According to r²SCAN, rhombohedral Co1 Fe1 Sb2 Ti2(011̄5) surface [R3m] has a surface energy of 1.73 J/m².
At the r²SCAN level, orthorhombic Mg5 Sc1(131) surface [Cmmm] shows a surface energy of 0.84 J/m².
At the r2SCAN+rVV10 level, monoclinic Ga3 La3 Pt8(112) surface [C2/m] shows a surface energy of 1.34 J/m².
At the r²SCAN level, hexagonal In1 N3 Ti4(101̄0) surface [P6₃/mmc] shows a surface energy of 1.84 J/m².
According to r²SCAN, tetragonal Mn1 Ni15 Zn4(101) surface [P4/mmm] has a surface energy of 2.34 J/m².
According to r²SCAN, the (123) surface of Cu5Au6 [Immm] has a surface energy of 1.06 J/m².
At the r2SCAN+rVV10 level, orthorhombic Br2 Cd1 Cl2 Tl2(120) surface [Ama2] shows a surface energy of 0.28 J/m².
According to r²SCAN, tetragonal Cu1 Pd2 Zr1(110) surface [I4/mmm] has a surface energy of 2.00 J/m².